Calculated properties

[GGA-PBEsol] orthorhombic tungsten hemicarbide, +0.8% [001] uniaxial strain: mean atomic volume = 12.3 A^3/atom
[MS2] TaSnS3Se, two-dimensional (2D) nanosheet: electronic density of states near the Fermi level (within about 0.2 eV) = 0.398 states/eV per atom
[r²SCAN+rVV10] Sc3InAlN5 (C2/c): electron band mass = 0.65 m₀
[LDA] Sc2InAlO6 (R3), +1% biaxial strain in the (0001) plane: electron band mass = 0.45 m₀
[r²SCAN] palladium monosilicide (PdSi) (Pm-3m): longitudinal wave speed c_L in a polycrystal = 5.007 km/s, transverse elastic wave velocity in the polycrystal = 1.779 km/s, Debye temperature derived from elastic moduli = 249.7 K
[GGA-PBE] SnWSe5 (I4mm): E_form = 0.08 eV/atom
[PET-OMat-S+D3(BJ) (machine-learned potential)] AlB3N3P (Pmm2): E_form = -0.57 eV/atom
[PET-OMAD-S (machine-learned potential)] NaZnP (P4/nmm): mean atomic volume = 18.4 A^3/atom
[LDA] HfNb2TiC4 (C2/m), (100) in-plane biaxial strain of -1%: electronic density of states near the Fermi level (within about 0.2 eV) = 0.314 states/eV per atom, strain energy per atom = 4.215 meV atom⁻¹, average of the two in-plane principal stresses (tension taken as positive) = -6.296 GPa
[GGA-PBEsol] NbV3O8 (Pmmm), +3% shear strain between [100] and [010]: theoretical energy band gap = 0.00 eV
[PBE0@PBE] YAlN2 (P-6m2): theoretical lowest direct bandgap = 2.260 eV
[PW91] Ni2GeSi (Pmm2): electronic density of states near the Fermi level (within about 0.2 eV) = 0.471 states/eV per atom, average v_F = 5.291 10⁵ m/s